Within transition-state theory on HSE06-D3(BJ)//r²SCAN+rVV10, the reaction O-SiH3* + H2O2 → O-SiH2(OH)* + H2O (oxidant's insertion; following O-H* + SiH3(NiPr2) → O-SiH3* + HNiPr2; the grafted Si is bonded to one O of the surface) on α-cristobalite SiO2(101) surface with a single-silanol density of 4.9 nm⁻² (periodic surface cell, 1.63 nm²) (remark: not checked against measurements) is found to have a log10 of the rate constant of crossing the barrier in s⁻¹ (from the adsorbed state, 300 °C) of 2.4 and a log10 of the rate constant of crossing the barrier in s⁻¹ (from the adsorbed state, 400 °C) of 3.7. Within PBE0-D3(BJ)//ωB97X-D3(BJ), the gas-phase protolysis MoO2(acac)2 + HCl → MoO2(acac)Cl + Hacac (Hacac: acetylacetone (enol), acac: acetylacetonate) (remark: the same calculation in ωB97M-V missed its lab check on transition metals' reaction enthalpies) is found to have a reaction enthalpy at 298 K of 1.7 kJ/mol.